First-principles data

Cd<sub>3</sub>Hg<sub>2</sub>S<sub>2</sub>Te<sub>3</sub> in R3m, (11-20) surface, film thickness 8.8 Å
functional: r²SCAN+D3(BJ)
surface formation energy: 0.29 J/m2

Ca<sub>2</sub>ZnNAs in P2<sub>1</sub>/m, (100) surface, film thickness 12.7 Å
functional: PBEsol+D3
remark: doubtful: it includes the strain energy of another functional's geometry
surface formation energy: 1.07 J/m2

Ba<sub>5</sub>Ca in Amm2, (010) surface, film thickness 6.4 Å
functional: DFT-LDA
remark: doubtful: the cells may differ in a second way, such as a distortion that only some of them made, so their differences needn't come from the stated change
surface formation energy: 0.67 J/m2

WMoSi<sub>2</sub> in P4mm, (110) surface, film thickness 8.9 Å
functional: HSEsol
remark: doubtful: it includes the strain energy of another functional's geometry
surface formation energy: 2.64 J/m2

SnTe<sub>3</sub> in P4/nmm, (100) surface, film thickness 8.8 Å
functional: HSE06 hybrid DFT
remark: doubtful: it includes the strain energy of another functional's geometry
surface formation energy: 0.15 J/m2

FeZn in P4/mmm, (110) surface, film thickness 10.7 Å
functional: GGA-PBEsol
surface formation energy: 1.93 J/m2

Fe<sub>5</sub>Ni<sub>7</sub> in C2/m, (100) surface, film thickness 10.5 Å
functional: r2SCAN meta-GGA
surface formation energy: 2.49 J/m2

Sc<sub>6</sub>In<sub>2</sub>N in Fm-3m, (111) surface, film thickness 5.1 Å
functional: PET-MAD-S 1.6 (machine-learned potential)
surface formation energy: 1.30 J/m2